crystal & space group & system & theory & remark & result \\
\hline
Li$_{2}$(OH)I & Pnma & excess electron self-trapped as a small polaron & DFT (r2SCAN) & no self-trapped carrier was found & trapping energy 0.00 eV \\
V$_{2}$Te$_{2}$O$_{9}$ & P2$_{1}$/c & self-trapped hole polaron & DFT (r2SCAN) & - & trapping energy 0.37 eV; energy level above the valence band maximum 1.13 eV; lattice deformation energy 0.76 eV \\
calcium indium oxide (CaIn$_{2}$O$_{4}$) & Fd-3m & excess electron self-trapped as a small polaron & DFT (r2SCAN) & no self-trapped carrier was found & trapping energy 0.00 eV \\
silver hexaselenohypodiphosphate (Ag$_{2}$PSe$_{3}$) & P2$_{1}$2$_{1}$2$_{1}$ & excess electron self-trapped as a small polaron & DFT (r2SCAN) & - & trapping energy 0.08 eV; energy level below the conduction band minimum 0.73 eV; lattice deformation energy 0.65 eV; hopping activation energy E$_{a}$ 0.08 eV \\
Y3GaS6 & Cmc21 & self-trapped electron & DFT (r2SCAN) & no self-trapped carrier was found & trapping energy 0.00 eV \\
barium tin telluride (Ba$_{5}$SnTe$_{6}$) & C2/m & excess electron self-trapped as a small polaron & r2SCAN+rVV10 & no self-trapped carrier was found & trapping energy 0.00 eV \\
BeCdSi2P4 & I-4 & self-trapped hole & DFT (r2SCAN) & no self-trapped carrier was found & trapping energy 0.00 eV \\
zinc-blende boron monoarsenide & - & self-trapped hole polaron & DFT (r2SCAN) & no self-trapped carrier was found & trapping energy 0.00 eV \\
strontium hexafluorozirconate (SrZrF$_{6}$) & Cmme & self-trapped hole polaron & DFT (r2SCAN) & - & trapping energy 1.87 eV; energy level above the valence band maximum 4.91 eV; lattice deformation energy 3.04 eV \\
LaPS & Pnma & self-trapped electron & DFT (r2SCAN) & no self-trapped carrier was found & trapping energy 0.00 eV \\
tritin octafluoride (Sn$_{3}$F$_{8}$) & P2$_{1}$/c & excess electron self-trapped as a small polaron & r2SCAN+rVV10 & - & trapping energy 1.23 eV; energy level below the conduction band minimum 3.00 eV; lattice deformation energy 1.77 eV; hopping activation energy E$_{a}$ 0.63 eV \\
barium calcium carbonate (BaCa(CO$_{3}$)$_{2}$) & P321 & self-trapped hole polaron & DFT (r2SCAN) & - & trapping energy 0.83 eV; energy level above the valence band maximum 1.94 eV; lattice deformation energy 1.11 eV; hopping activation energy E$_{a}$ 0.34 eV \\
Sr$_{3}$GeO$_{5}$ & P4/ncc & self-trapped hole polaron & DFT (r2SCAN) & - & trapping energy 0.84 eV; energy level above the valence band maximum 1.94 eV; lattice deformation energy 1.10 eV; hopping activation energy E$_{a}$ 0.22 eV \\
Sr$_{2}$(NO$_{3}$)(OH)$_{3}$ & P-62m & excess electron self-trapped as a small polaron & DFT (r2SCAN) & - & trapping energy 1.23 eV; energy level below the conduction band minimum 3.13 eV; lattice deformation energy 1.90 eV; hopping activation energy E$_{a}$ 0.47 eV \\
SrGeTeO6 & P312 & self-trapped electron & DFT (r2SCAN) & - & trapping energy 0.45 eV; energy level below the conduction band minimum 1.97 eV; lattice deformation energy 1.52 eV; hopping activation energy E$_{a}$ 0.44 eV \\
gamma-magnesium orthogermanate & - & self-trapped hole polaron & DFT (r2SCAN) & - & trapping energy 0.64 eV; energy level above the valence band maximum 1.87 eV; lattice deformation energy 1.23 eV; hopping activation energy E$_{a}$ 0.06 eV \\
lanthanum zinc palladium oxide (La$_{2}$ZnPdO$_{6}$) & P2$_{1}$/c & excess electron self-trapped as a small polaron & DFT (r2SCAN) & - & trapping energy 0.21 eV; energy level below the conduction band minimum 0.84 eV; lattice deformation energy 0.63 eV \\
MgCdSn2As4 & I-4 & self-trapped electron & r2SCAN+rVV10 & no self-trapped carrier was found & trapping energy 0.00 eV \\
potassium erbium scandium oxide (K$_{4}$Er$_{3}$ScO$_{8}$) & R-3m & self-trapped hole polaron & DFT (r2SCAN) & - & trapping energy 0.57 eV; energy level above the valence band maximum 1.70 eV; lattice deformation energy 1.13 eV \\
ZnBeGe$_{2}$N$_{4}$ & I-4 & excess electron self-trapped as a small polaron & DFT (r2SCAN) & no self-trapped carrier was found & trapping energy 0.00 eV \\
enargite-type copper(I) tetrathiophosphate & - & self-trapped hole polaron & DFT (r2SCAN) & no self-trapped carrier was found & trapping energy 0.00 eV \\
silver mercury aluminum sulfide (AgHg$_{2}$AlS$_{4}$) & I-42m & excess electron self-trapped as a small polaron & DFT (r2SCAN) & no self-trapped carrier was found & trapping energy 0.00 eV \\
BiInTeS$_{2}$ & P2$_{1}$/m & self-trapped hole polaron & r2SCAN+rVV10 & - & trapping energy 0.03 eV; energy level above the valence band maximum 0.68 eV; lattice deformation energy 0.65 eV \\
C$_{14}$H$_{11}$LiO$_{4}$ & P-1 & self-trapped hole polaron & r2SCAN+rVV10 & - & trapping energy 0.23 eV; energy level above the valence band maximum 0.47 eV; lattice deformation energy 0.24 eV \\